First-principles data

LC-ωPBE-D3(BJ)/SMD//B3LYP-D4 predicts that Si-N bond scission by aqueous H3PO4 in Si(NH2)2(OH)-NH2 (a model cluster for Si3N4) (3 further explicit waters, etchant at 1 mol/L, associative path) (remark: this method missed its lab check; ωB97M-V's Si-N barriers are far below those from measured etch rates) has a maximum Gibbs energy rise from the reactants or any minimum to a later transition state at 25 °C of 48.5 kJ mol⁻¹ and a common logarithm of the transition-state theory (TST) rate per bond per second in 1 molar etchant at 25 °C of 4.3.
ωB97M-V/SMD//B3LYP-D4 predicts that the aqueous cleavage of the Si-N bond of Si(NHSiH3)F2-NHSiH3 (a cluster model of silicon nitride) by HF2⁻ (3 further explicit waters, etchant at 1 mol/L, associative path) (remark: this method missed its lab check; ωB97M-V's Si-N barriers are far below those from measured etch rates) has a maximum Gibbs energy rise from the reactants or any minimum to a later transition state at 25 °C of 28.7 kJ mol⁻¹, a common logarithm of the transition-state theory (TST) rate per bond per second in 1 molar etchant at 25 °C of 7.8 and a log10 of the bimolecular Eyring rate constant per bond (L mol⁻¹ s⁻¹, 25 °C, dilute limit) of 7.8.
r²SCAN-D4/SMD//B3LYP-D4 predicts that the aqueous cleavage of the P-O bond of PO(OH)2-OSi(OH)3 (a cluster model of phosphosilicate glass) by F⁻ (3 further explicit waters, etchant at 1 mol/L, an alternative to the lowest path found, dissociative path) (remark: this method missed its lab check; rough, as a constrained structure stands in for a saddle) has a maximum Gibbs energy rise from the reactants or any minimum to a later transition state at 25 °C of 145.6 kJ mol⁻¹.
ωB97M-V/C-PCM//B3LYP-D4 gives the cleavage of the Si–O bond by HCl in water for the Si(OH)3-OSi(OH)3 cluster model of SiO2 (3 further explicit waters, etchant at 1 mol/L, its parts already together, an alternative to the lowest path found, direct path with no adduct) (remark: this method missed its lab check) a maximum Gibbs energy rise from the reactants or any minimum to a later transition state at 25 °C of 85.8 kJ mol⁻¹.
ωB97M-V/SMD//B3LYP-D4 predicts that the aqueous cleavage of the In-O bond of In(OH)2(H2O)-OZn(OH)(H2O)2 (a cluster model of an oxide of In, Ga, Zn or Sn, such as IGZO or ITO) by HF with H3O⁺ (3 further explicit waters, etchant at 1 mol/L, its parts already together, an alternative to the lowest path found, a path on which the metal first binds the new group) (remark: this method missed its lab check; the metal has fewer neighbors than in many solids, so may react far more easily than its film; the metal may hold too few waters; ωB97M-V's barriers on metals are below measured ones; forms with a further bridge, which can be much lower, were left out) has a maximum Gibbs energy rise from the reactants or any minimum to a later transition state at 25 °C of 47.5 kJ mol⁻¹.
ωB97M-V/SMD//B3LYP-D4 gives the aqueous reaction SiF3-NHSiH3 + H3PO4 + H3O⁺ (Si–N cleavage, silicon nitride cluster model) (3 further explicit waters, etchant at 1 mol/L, its parts already together, an alternative to the lowest path found, associative path) (remark: this method missed its lab check; ωB97M-V's Si-N barriers are far below those from measured etch rates) a maximum Gibbs energy rise from the reactants or any minimum to a later transition state at 25 °C of 62.1 kJ mol⁻¹.
DLPNO-CCSD(T)/CBS//B3LYP-D4 plus ωB97M-V/SMD solvation predicts that the aqueous cleavage of the Si-O bond of SiH(OH)2-OSiH3 (a cluster model of hydrogen silsesquioxane) by OH⁻ (3 further explicit waters, etchant at 1 mol/L, associative path) (remark: this method missed its lab check) has a maximum Gibbs energy rise from the reactants or any minimum to a later transition state at 25 °C of 54.0 kJ mol⁻¹ and a common logarithm of the transition-state theory (TST) rate per bond per second in 1 molar etchant at 25 °C of 3.3.
ωB97M-V/C-PCM//B3LYP-D4 gives aqueous Ge-O scission with the HF/H3O⁺ pair as the etchant (GeH2(SiH3)-OH cluster for SiGe) (3 further explicit waters, etchant at 1 mol/L, its parts already together, associative path) (remark: this method missed its lab check; rough, as its top isn't a saddle) a maximum Gibbs energy rise from the reactants or any minimum to a later transition state at 25 °C of 28.6 kJ mol⁻¹ and a log10 of the per-bond transition state theory rate in s⁻¹ at 25 °C with 1 M preformed etchant complex of 7.8.
r²SCAN-D4/SMD//B3LYP-D4 gives the aqueous cleavage of the Si-N bond of Si(NH2)3-N(SiH3)2 (a cluster model of silicon nitride) by acetic acid (3 further explicit waters, etchant at 1 mol/L, associative path) (remark: this method missed its lab check; probably overstates the barrier, as another protonated group would leave first; ωB97M-V's Si-N barriers are far below those from measured etch rates) a maximum Gibbs energy rise from the reactants or any minimum to a later transition state at 25 °C of 103.5 kJ mol⁻¹ and a common logarithm of the transition-state theory (TST) rate per bond per second in 1 molar etchant at 25 °C of -5.3.
PBE0-D3(BJ)/SMD//B3LYP-D4 predicts that Si–Si backbond rupture by F⁻ in an aqueous medium at a Si(100) site modeled as Si(OH)2-Si on an edge of a Si10 cage with H termination (3 further explicit waters, etchant at 1 mol/L, associative path) (remark: this method missed its lab check) has a maximum Gibbs energy rise from the reactants or any minimum to a later transition state at 25 °C of 41.2 kJ mol⁻¹ and a common logarithm of the transition-state theory (TST) rate per bond per second in 1 molar etchant at 25 °C of 5.6.
PBE0-D3(BJ)/SMD//B3LYP-D4 predicts that the aqueous cleavage of the Ta-N bond of TaO(OH)2-NHTaO(OH)2 (a cluster model of the oxidised surface of a nitride of Ta) by water (3 further explicit waters, in pure water, hydrolysis) (remark: this method missed its lab check; the metal has fewer neighbors than in many solids, so may react far more easily than its film; the metal may hold too few waters; ωB97M-V's barriers on metals are below measured ones; forms with a further bridge, which can be much lower, were left out) has a maximum Gibbs energy rise from the reactants or any minimum to a later transition state at 25 °C of 40.9 kJ mol⁻¹ and a log10 k (Eyring, per bond, k in s⁻¹, 25 °C, pure water) of 5.6.
PBE0-D3(BJ)/SMD//B3LYP-D4 predicts that the Ge–H bond-breaking reaction between the HF2⁻ anion and the Ge model cluster GeH(GeH3)2-H with water as solvent (3 further explicit waters, etchant at 1 mol/L, direct path with no adduct) (remark: this method missed its lab check; ωB97M-V's barriers for Ge and SiGe are far above those from measured etch rates) has a maximum Gibbs energy rise from the reactants or any minimum to a later transition state at 25 °C of 135.0 kJ mol⁻¹ and a common logarithm of the transition-state theory (TST) rate per bond per second in 1 molar etchant at 25 °C of -10.9.
r²SCAN-D4/SMD//B3LYP-D4 gives the aqueous cleavage of the Si-H bond of Si(SiH3)3-H (a cluster model of silicon) by HF with acetic acid (3 further explicit waters, etchant at 1 mol/L, its parts already together, direct path with no adduct) (remark: this method missed its lab check) a maximum Gibbs energy rise from the reactants or any minimum to a later transition state at 25 °C of 81.1 kJ mol⁻¹ and a log10 of the per-bond transition state theory rate in s⁻¹ at 25 °C with 1 M preformed etchant complex of -1.4.
ωB97M-V/C-PCM//B3LYP-D4 predicts that the aqueous cleavage of the Si-O bond of Si-OH at a corner of the cube Si8O12, whose other corners bear H (a cluster model of SiO2) by HF2⁻ (3 further explicit waters, etchant at 1 mol/L, associative path) (remark: this method missed its lab check) has a maximum Gibbs energy rise from the reactants or any minimum to a later transition state at 25 °C of 59.8 kJ mol⁻¹ and a common logarithm of the transition-state theory (TST) rate per bond per second in 1 molar etchant at 25 °C of 2.3.
ωB97M-V/SMD//B3LYP-D4 gives the wet-chemical oxidation of silicon by an aqueous NH3/H2O2 mixture as modeled at the Si-Si bond of the SiH(SiH3)2-SiH3 cluster (3 further explicit waters, etchant at 1 mol/L, its parts already together, multistep oxidation) (remark: this method missed its lab check) a maximum Gibbs energy rise from the reactants or any minimum to a later transition state at 25 °C of 87.3 kJ mol⁻¹ and a log10 of the per-bond transition state theory rate in s⁻¹ at 25 °C with 1 M preformed etchant complex of -2.5.
DLPNO-CCSD(T)/CBS//B3LYP-D4 plus ωB97M-V/SMD solvation predicts that the aqueous cleavage of the Si-F bond of Si(OSiH3)3-F (a cluster model of fluorinated SiO2) by OH⁻ (3 further explicit waters, etchant at 1 mol/L, associative path) (remark: this method missed its lab check; rough, as its top isn't a saddle) has a maximum Gibbs energy rise from the reactants or any minimum to a later transition state at 25 °C of 49.5 kJ mol⁻¹ and a common logarithm of the transition-state theory (TST) rate per bond per second in 1 molar etchant at 25 °C of 4.1.
LC-ωPBE-D3(BJ)/SMD//B3LYP-D4 predicts that the aqueous cleavage of the Si-Si bond of SiHF2-SiH3 (a cluster model of silicon) by HF (3 further explicit waters, etchant at 1 mol/L, associative path) (remark: this method missed its lab check) has a maximum Gibbs energy rise from the reactants or any minimum to a later transition state at 25 °C of 94.0 kJ mol⁻¹ and a common logarithm of the transition-state theory (TST) rate per bond per second in 1 molar etchant at 25 °C of -3.7.
ωB97M-V/C-PCM//B3LYP-D4 gives HO2⁻-mediated Ge–H bond oxidation of the SiGe model cluster Ge(SiH3)2F–H in aqueous solution (3 further explicit waters, etchant at 1 mol/L, multistep oxidation) (remark: this method missed its lab check; probably too high, as this functional overestimates saddles with a long O-O bond; ωB97M-V's barriers for Ge and SiGe are far above those from measured etch rates) a maximum Gibbs energy rise from the reactants or any minimum to a later transition state at 25 °C of 114.8 kJ mol⁻¹ and a common logarithm of the transition-state theory (TST) rate per bond per second in 1 molar etchant at 25 °C of -7.3.
r²SCAN-D4/SMD//B3LYP-D4 predicts that the reaction Si(OH)2F-OSi(OH)3 + HF + CH3COOH (aq, Si-O cleavage, SiO2 cluster model) (3 further explicit waters, etchant at 1 mol/L, its parts already together, an alternative to the lowest path found, associative path) (remark: this method missed its lab check) has a maximum Gibbs energy rise from the reactants or any minimum to a later transition state at 25 °C of 35.5 kJ mol⁻¹.
r²SCAN-D4/SMD//B3LYP-D4 gives aqueous acid attack by H3O⁺ on cluster-modeled SiBN (Si(NH2)3-NHBH2) with hydrolytic Si-N bond rupture (3 further explicit waters, etchant at 1 mol/L, an alternative to the lowest path found, associative path) (remark: this method missed its lab check; ωB97M-V's Si-N barriers are far below those from measured etch rates) a maximum Gibbs energy rise from the reactants or any minimum to a later transition state at 25 °C of 119.9 kJ mol⁻¹.
ωB97M-V/SMD//B3LYP-D4 predicts that the aqueous cleavage of the Ti-N bond of Ti(OH)3-NHTi(OH)3 (a cluster model of the oxidised surface of a nitride of Ti) by H2O2 (keeping its O-O bond) (3 further explicit waters, etchant at 1 mol/L, a path on which the metal first binds the new group) (remark: this method missed its lab check; the metal has fewer neighbors than in many solids, so may react far more easily than its film; the metal may hold too few waters; ωB97M-V's barriers on metals are below measured ones; forms with a further bridge, which can be much lower, were left out) has a maximum Gibbs energy rise from the reactants or any minimum to a later transition state at 25 °C of 50.2 kJ mol⁻¹ and a common logarithm of the transition-state theory (TST) rate per bond per second in 1 molar etchant at 25 °C of 4.0.
r²SCAN-D4/SMD//B3LYP-D4 gives the reaction of the OH⁻ anion with Al(OH)2(H2O)–OAl(OH)2(H2O) (model compound for Al2O3) that cleaves the Al–O linkage in water (3 further explicit waters, etchant at 1 mol/L, hydrolysis) (remark: this method missed its lab check; the metal has fewer neighbors than in many solids, so may react far more easily than its film; the metal may hold too few waters; ωB97M-V's barriers on metals are below measured ones; forms with a further bridge, which can be much lower, were left out) a maximum Gibbs energy rise from the reactants or any minimum to a later transition state at 25 °C of 27.1 kJ mol⁻¹ and a common logarithm of the transition-state theory (TST) rate per bond per second in 1 molar etchant at 25 °C of 8.0.
LC-ωPBE-D3(BJ)/SMD//B3LYP-D4 gives the wet-etch step in which aqueous F⁻ with NH4⁺ cleaves the Si-Si bond of SiH(SiH3)2-SiH3 (cluster model of Si) (3 further explicit waters, etchant at 1 mol/L, its parts already together, an alternative to the lowest path found, associative path) (remark: this method missed its lab check; rough, as a constrained structure stands in for a saddle) a maximum Gibbs energy rise from the reactants or any minimum to a later transition state at 25 °C of 139.2 kJ mol⁻¹.
r²SCAN-D4/SMD//B3LYP-D4 predicts that the oxidation of the Si–Ge bond in the SiGe cluster model SiH2(OH)-Ge(SiH3)3 by H2O2 in aqueous solution (3 further explicit waters, etchant at 1 mol/L, an alternative to the lowest path found, multistep oxidation) (remark: this method missed its lab check; ωB97M-V's barriers for Ge and SiGe are far above those from measured etch rates) has a maximum Gibbs energy rise from the reactants or any minimum to a later transition state at 25 °C of 61.0 kJ mol⁻¹.